{"formula": "LaO2H", "sg": "Pnma", "xc": "r²SCAN+rVV10", "energy gain upon hole self-trapping [eV]": 0.56, "depth of the hole polaron level [eV]": 1.93}
{"formula": "KBrO3", "sg": "R3m", "xc": "r²SCAN", "net spin moment [μB/atom]": 0.0}
{"formula": "PdBa2Te", "sg": "R-3m", "xc": "r²SCAN+rVV10", "V/N [Å³ per atom]": 38}
{"formula": "ZnThN2", "sg": "R-3m", "xc": "HSE06+D3", "V/N [Å³ per atom]": 18}
{"formula": "YSiCl", "sg": "Cmcm", "xc": "r²SCAN+rVV10", "V/N [Å³ per atom]": 25}
{"formula": "MnBi2O6", "sg": "P312", "xc": "r²SCAN+U", "V/N [Å³ per atom]": 13}
{"formula": "KScCl2F2", "sg": "P4/mmm", "xc": "r²SCAN", "V/N [Å³ per atom]": 23}
{"formula": "BiCdO2Br", "sg": "I4mm", "xc": "HSE06+D3", "net spin moment [μB/atom]": 0.0}